Formula & Space group & Case & Theory & Remark & Result \\
\hline
initially clean Al(110) with 6.7 F atoms added per nm² & - & recoil ejection of AlF from the surface, AlF incl. shared ligands, outward surface-normal recoil of 4.446 eV (one trajectory), 7 Al-Al and 1 F-Al surface bonds, Al 3.85 Å below the top atom, 0.90 nm² cell, 0 K & r²SCAN molecular dynamics & - & magnetization integrated over the atomic spheres of the AlF at 13.79 fs 0.00 μ_B; magnetization integrated over the atomic spheres of the AlF at 26.03 fs 0.00 μ_B; magnetization integrated over the atomic spheres of the AlF at 47 fs 0.00 μ_B; magnetization integrated over the atomic spheres of the AlF at 79.69 fs 0.00 μ_B; magnetization integrated over the atomic spheres of the AlF at 128.72 fs 0.00 μ_B; magnetization integrated over the atomic spheres of the AlF at 171.22 fs 0.00 μ_B \\
α-Al2O3 & R-3c & Ge on Al's site next to Hf on Al's site, in its lowest form at each charge & DFT-r2SCAN & not checked against measurements & (0/−) charge transition level above the VBM 5.92 eV; pressure coefficient of the (0/-1) charge transition level with respect to the valence band edge 22 meV/GPa; linear pressure coefficient of E$_{CBM}$ − ε(0/-1) 27 meV/GPa \\
HfO$_{2}$ (hafnium oxide) & Pca2$_{1}$, #29 & Ti$_\text{Hf}$ defect, charge +1, spin 1/2, about C1 symmetry, nucleus: Hf with 7 O at 2.03 to 2.26 Å, 2.26 Å from the atom with the most spin & DD-PBE0 on HSE06 geometries & hardly checked against measurements for such a metal; a lower, rearranged state exists; the electron may be partly the host's own; the isotropic part lacks core polarization & ¹⁷⁷Hf Fermi contact hyperfine interaction -8.08 MHz; axial part (A∥ − A$_{iso}$)/2 of the ¹⁷⁷Hf hyperfine tensor 0.40 MHz \\
aqueous oxidation of the Si-Si bond of SiH3-SiH3 (a cluster model of silicon) by H2O2 with H3O⁺ & - & concerted oxidation pathway, 3 extra explicit waters, 1 mol L⁻¹ pre-associated etchant & LC-ωPBE-D3(BJ)/SMD//B3LYP-D4 & this method missed its lab check & log10 of the Eyring rate constant per bond (s⁻¹) at 25 °C and 1 M preassociated etchant -13.3 \\
gaseous GeH(NH2) & - & name: amidohydridogermanium & binary-encounter-Bethe (BEB) theory on G0W0 levels//ωB97X-D3(BJ) & this method missed its lab check & maximum of the total ionization cross section σ$_{ion}$(E) for electron collisions 7.24 Å² \\
decomposition of adsorbed SiCl$_{2}$CH$_{2}$CHCH$_{2}$ to adsorbed CH$_{2}$CHCH$_{2}$ and adsorbed SiCl$_{2}$ on Co/Si-terminated CoSi$_{2}$(110) & - & - & RPBE//rev-vdW-DF2 & - & forward barrier E$_{a}$,fwd, referenced to the adsorbed reactant 1.11 eV \\
zinc-blende gallium phosphide & F$\bar{4}$3m, #216 & Cu$_\text{Ga}$ defect, total magnetic moment 2 μB for q = 0 and 1 μB for q = -1 & DFT-r2SCAN & - & offset ΔQ of the potential energy curve minima for charge states 0 and -1 1.28 amu^½ Å; ΔR$_{max}$ between charge states 0 and -1 0.06 Å \\
(100)-oriented Si$_{0.5}$Ge$_{0.5}$ (2×1 surface reconstruction, termination of 1 H/dimer atom) & - & one impact of a neutral 25 eV Ar atom, incident along the surface normal, on a trajectory passing 0.67 Å from the H atom 1.4 Å above the top and 1.18 Å from the Ge atom at the top, substrate at 0 K & RPBE on r²SCAN geometries & not checked against measurements; a longer run might end differently; one trajectory, not a mean & ΔE$_{lasting}$ = E(relaxed slab with Ar) + E(whatever left it, at rest) − E(untouched slab) − E(free Ar) 9.30 eV \\
O vacancy near the interface of HfO2/SiO2 on Si(001) (model 2) & - & 0.0 Å beneath the top (001) surface of Si in contact with SiO$_{2}$, interface 1 & DFT-HSE06 & one site in one model; shallow levels aren't counted & equilibrium charge state for any Fermi level position in the Si gap 0.00 e \\
the reaction CH3C(CH)C(CH2)CH3* → CH3C(CH)C(CH)CH3* + H* on Al/Ru-terminated RuAl(110) & - & - & RPBE//rev-vdW-DF2 & not checked against measurements & ΔE$_{rxn}$ (species adsorbed separately) -0.28 eV \\
the reaction SiHCl3* → SiCl3* + H* on Si-terminated NiSi2(111) precovered with 7.8 CO per nm² & - & 1.15 nm² cell & optB88-vdW//rev-vdW-DF2 & the same calculation in rev-vdW-DF2 missed its lab check on clean surfaces' barriers; the surface itself rearranges; the layer rearranges into a lower form than its reference; the layer has a lower arrangement that the search missed; counts from the reactant's rearranged layer; the top may be too high, as its layer is in a higher form than the reactant's; the layer is metastable; only an estimate, as no saddle converged & forward barrier E$_{a}$,fwd, referenced to the adsorbed reactant 2.17 eV \\
aqueous conversion of [Sn(C2H9N2)(OH)(H2O)3]²⁺ (roughly square pyramidal, singlet, ligand bound by 1 amine N, protonated at amine N) to [Sn(C2H9N2)(OH)(H2O)2]²⁺ (seesaw, singlet, ligand bound by 1 amine N, protonated at amine N) & - & balanced by liquid water; ligand, in any protonation state: ethylenediamine & PBE0-D3(BJ)/SMD//B3LYP-D4 with no outer waters & not checked against measurements & ΔG° at 25 °C -8.8 kJ/mol \\
clean Ir(111) single-crystal surface & - & ordered monolayer of the phosphonic acid C11H25O4P (R-PO(OH)2 → RPO3H* + ½ H2, R = 11-hydroxyundecyl), surface density 4.49 molecules per nm², 2 in each cell & BEEF-vdW on rev-vdW-DF2 geometries & not checked against measurements & bare-surface work function Φ$_{0}$ 5.72 eV \\
aqueous oxidation of the Si-Si bond of SiF-Si across the dimer of a nine-atom cage cut from Si(100) and capped with H (a cluster model of silicon) by HO2⁻ & - & explicit solvation by 3 extra waters, 1 molar etchant, oxidation in more than one elementary step & ωB97M-V/SMD//B3LYP-D4 & this method missed its lab check & adduct-intermediate electronic energy measured from the reactants at infinite separation -78.5 kJ/mol; ΔE$_{el}$ of the second saddle point vs. separated reactants, Si-O forms, Si-Si breaks, O-O breaks and H transfer -52.8 kJ/mol \\
MgZnO$_{2}$:H (space group Pmc2₁) with H substituting 3.12% of O, [H_O] = 1.3×10²¹ cm⁻³ & - & ordered alloy, periodic array of neutral dopants, site beside 2 Mg and 2 Zn, at the undoped r2SCAN lattice, site symmetry m, no spin-orbit coupling & LAK on r²SCAN geometries & the same calculation in HSE06 missed its lab check; another form is close in energy, and other methods may prefer it & optical effective mass of the conduction electrons 0.639 m₀; unscreened Drude plasma energy 1.69 eV \\
bixbyite In2O3 & Ia-3 & interstitial Si, charge +4, no free-carrier scattering, 1e20 defects/cm³, 300 K, relaxation-time approximation & r²SCAN + T-matrix and Boltzmann transport & this method missed its lab check on dopants that give free carriers; the defect's scattering is probably a little low & frequency below which phonons contribute 50% of κ$_{L}$ 1.2 THz; phonon MFP at 50% thermal conductivity accumulation 160 nm \\